{"formula": "TiTa5AuGe", "sg": "Pmm2", "xc": "r²SCAN", "net magnetic moment [μB/atom]": 0.00}
{"formula": "PbCl2-type ThS₂", "xc": "r2SCAN+rVV10", "net magnetic moment [μB/atom]": 0.00}
{"formula": "CaBeC", "sg": "P4/nmm", "xc": "r2SCAN+rVV10", "net magnetic moment [μB/atom]": 0.00}
{"formula": "Cr₂S₂IBr", "sg": "Pmm2", "xc": "r2SCAN+rVV10", "remark": "the magnetic order is undecided", "net magnetic moment [μB/atom]": 1.00}
{"formula": "SeSBr₂", "sg": "Cc", "xc": "r2SCAN+rVV10", "net magnetic moment [μB/atom]": 0.00}
{"formula": "SnGeF₄", "sg": "Aem2", "xc": "rev-vdW-DF2", "net magnetic moment [μB/atom]": 0.00}
{"formula": "LiPd₂H", "sg": "I4/mmm", "xc": "r²SCAN", "net magnetic moment [μB/atom]": 0.00}
{"formula": "Pd₆Tl₂B", "sg": "Fm3̄m", "xc": "PBEsol", "net magnetic moment [μB/atom]": 0.00}